When VMnFeMg in #129 is calculated with PBEsol+SOC (remark: doubtful: it includes the strain energy of another functional's geometry), the energy relative to the F-43m order is -106.9 meV/atom.
When Ge4SSe2Te in #119 is calculated with LDA, the calculated band gap is 0.00 eV.
When LaHBrI in #164 is calculated with r2SCAN+D3(BJ), the mean electron effective mass is 1.45 m_e.
When Ni6AlS2 in I4mm is calculated with PET-OMat-S (machine-learned potential), the formation energy is -0.39 eV/atom.